Simulation summary

amorphous SiO2 on amorphous InGaZnO4 (model 2), Zn atom (bonded to 4 O at 1.95 to 2.17 Å; 4.5 Å from the defect's centre; 0.9 Å into the amorphous InGaZnO4 from the interface) at an O vacancy with 2 N in place of 2 O beside it (charge +5; spin moment 1 μB; 4.0 Å into the amorphous InGaZnO4 from the interface) in a stack
functional: r2SCAN ΔSCF on HSE06 geometries
remark: atoms' shifts narrowly missed their lab check; one small model of the interface; the mean of any spin-split line; includes a wider rearrangement of the stack; an unsure alignment; atoms move off their sites; the defect has rebonded away from its first site
ΔBE(Zn 2p) vs. the interior mean of defect-free amorphous InGaZnO4: 1.69 eV

a-In–Ga–Zn–O with cation ratio In:Ga:Zn = 5:1:3, Zn atom (bonded to 5 O; to 4 O without the defect; 2.56 Å from the defect) at interstitial H (charge -1; as a hydroxyl; nearest metals Zn at 2.6 Å, Zn at 2.6 Å, In at 2.6 Å, In at 2.6 Å and Ga at 2.7 Å)
functional: LAK on r2SCAN geometries
remark: such values missed their lab check; a learned potential made the glass; metals trap two of the electrons, and in HSE06 such forms are almost never as stable as charge +1; includes a lasting rearrangement of the glass
⁶⁷Zn quadrupolar coupling constant C_Q: 12.0 MHz

InGaZnO4 (amorphous, quench rate = 3 K/ps), In atom (bonded to 6 O; to 5 O without the defect; 2.85 Å from the defect) at interstitial H (charge -1; as a hydroxyl; nearest metals Ga at 2.4 Å, Zn at 2.4 Å, In at 2.5 Å, In at 2.8 Å and Ga at 3.3 Å)
functional: HSE06 on r2SCAN geometries
remark: such values missed their lab check, which had only other elements; a learned potential made the glass; it may ionize in a larger cell; metals trap two of the electrons, and in HSE06 such forms are almost never as stable as charge +1; includes a lasting rearrangement of the glass
¹¹⁵In nuclear quadrupole coupling constant (C_Q): -203 MHz

diffusion of the pair of substitutional Ag and a vacancy on Al sites along the Σ5 (310)[001] symmetric tilt grain boundary in L12 Al3Sc
functional: r2SCAN
remark: not checked against measurements
migration barrier Em, [001] direction: 1.20 eV
migration barrier Em, [1-30] direction: 2.55 eV
lowest activation energy for migration along the boundary minus that in the bulk: 0.09 eV
migration barrier in the easiest direction minus the bulk's, plus the segregation energy: -1.45 eV

alpha-Al2O3 (R-3c), Ca on Al's site next to Si on Al's site, charge 0
functional: r2SCAN
mean Bader charge on 3 O atoms at 1.5 Å from the defect centre: -1.63 e
mean Bader charge on 6 O atoms at 2.8 Å from the defect centre: -1.64 e
mean Bader charge on 2 Al atoms at 2.8 Å from the defect centre: 2.51 e
mean Bader charge on 3 Al atoms at 3.0 Å from the defect centre: 2.51 e
mean Bader charge on 2 O atoms at 4.6 Å from the defect centre: -1.67 e

gaseous IrO2Br2, name: dibromodioxoiridium
functional: binary-encounter-Bethe (BEB) theory on G0W0 levels//ωB97X-D3(BJ)
remark: not checked against measurements
total EI cross section (70 eV): 16.0 Å²
total EI cross section (100 eV): 15.7 Å²
total EI cross section (200 eV): 12.6 Å²
total EI cross section (500 eV): 7.52 Å²
total EI cross section (1000 eV): 4.59 Å²

cubic SrTiO3 (Pm-3m) with Si on 12.5% of the Ti sites (2.1×10²¹ cm⁻³), periodic array of neutral dopants, at the undoped r2SCAN lattice, no spin-orbit coupling
functional: HSE06 on r2SCAN geometries
remark: not checked against measurements
conduction band velocity normalized to the undoped band's at the level one electron per dopant would reach (corrected for the dopant array's band folding): 0.94
unfolded conduction-band spectral weight at the Fermi level expected for one electron per dopant: 89 %
Si contribution to the conduction band at the energy reached by filling it with one electron per dopant: 0.2 %
pre-doping CB weight on the replaced atom at EF for 1 e⁻ per dopant: 12 %

α-cristobalite SiO2(101) surface with 4.9 single silanol groups/nm², reaction O-GaEt2* + H2O2 → O-GaEt(OOH)* + C2H6 (co-reactant's ligand exchange; following O-H* + GaEt3 → O-GaEt2* + C2H6; the grafted Ga is bonded to one O and one OH of the surface), 1.63 nm² cell
functional: r2SCAN+rVV10
remark: not checked against measurements; includes a rearrangement of the surface
reactant Ead (negative for exothermic adsorption): -0.88 eV